Calculated properties

We ran r2SCANh on AuInGa14O24 in P1 and found that its magnetic moment is 0.00 μB/atom.

We ran r2SCAN+rVV10 on Sr5Te2S3 in R-3m and found that its volume is 30.9 Å³/atom.

When ZnVO3 in P-1 is calculated with hybrid DFT (HSE06), the largest atomic moment is 0.75 μB, the magnetisation is 0.22 T and the lead of parallel spins over the best other order is 2 meV per magnetic atom.

We ran DFT-PBEsol on Ti3VCo2O in Fd-3m and found that its density is 6.54 g/cm³, its energy above competing phases is -47 meV/atom and its states at Fermi level is 1.29 per eV per atom.

When HfZnAsN in R-3m is calculated with DFT (r2SCAN), the volume is 15.7 Å³/atom.

We ran DFT (r2SCAN) on Ca4SnO2 in Pnma and found that its volume is 22.7 Å³/atom.

When KHf2Se4 in P21/m is calculated with r2SCAN+rVV10, the volume is 27.9 Å³/atom.

When a (10-14)-oriented HfTiC2 surface in R-3m (slab: large) is calculated with DFT (r2SCAN), the adsorption energy of H by r2SCAN is -0.63 eV.

When CrV5F24 in P-1 is calculated with PBE0, the computed band gap is 3.74 eV.

We ran r2SCAN+rVV10 on a (0 1 0)-oriented Cs3TaTe4 surface in Pnma and found that its ionization potential is 3.87 eV.

We ran DFT (r2SCAN) on the (211) surface of SrB3C3 in Pm-3n and found that its surface energy is 0.95 J/m2.

When Cd2In2Te5 in C2 is calculated with r2SCAN+rVV10, the volume is 35.1 Å³/atom.

We ran DFT (r2SCAN) on V_Ge^{0} in Ge5TeS9 in P-4 and found that its change of the net moment by a vacancy is 0.00 μB.

When Ag4Cd2Al3 in R3m is calculated with DFT (r2SCAN), the formation energy is -0.02 eV/atom.

We ran r2SCAN+rVV10 on Ac3TaO7 in Cmcm and found that its computed band gap is 4.19 eV.

We ran r2SCANh on Ba6SrZnSn8O24 in Amm2 and found that its density is 6.93 g/cm³ and its energy above competing phases is 52 meV/atom.

When AlGeTe in P-3m1 is calculated with r2SCAN+D4, the density is 4.43 g/cm³ and the energy above competing phases is 22 meV/atom.

When the (100) surface of Zr3NbO in Pm-3m is calculated with DFT (r2SCAN), the surface energy is 1.73 J/m2.

When a (2 1 5)-oriented TaW2Mo2 surface in P4/nmm is calculated with DFT (r2SCAN), the surface energy is 3.46 J/m2.

We ran DFT (r2SCAN) on an isolated Zn solute atom in MgTi4N5 in Immm and found that its heat of solution of Zn on Mg's site is 1.22 eV, its heat of solution of Zn on Mg's site at saturation is 1.22 eV and its change of volume by one atom of Zn on Mg's site is 0.5 Å³.

When Fe2Pt in P4/mmm is calculated with DFT (r2SCAN), the largest atomic moment is 3.21 μB, the magnetisation is 1.86 T, the size of the spin polarisation at Fermi level is 64 % and the lead of parallel spins over the best other order is 8 meV per magnetic atom.

When Lu12Zr11PO41N in Cm is calculated with hybrid DFT (HSE06), the computed band gap is 4.96 eV.

When scheelite LuVO4 is calculated with DFT-PBEsol, the magnetic moment is 0.00 μB/atom.

We ran DFT (r2SCAN) on B2AsP in P3m1 and found that its magnetic moment is 0.00 μB/atom.